Calculated properties

| formula | system | observed | method | work function [eV] |
|---|---|---|---|---|
| Si-II(001) slab | 7.9 Å thick film | Si (Fd-3m): work function = 4.82 eV (single crystal, (001) face, clean 2x1 reconstructed surface, UPS) | r2SCAN meta-GGA | 4.52 |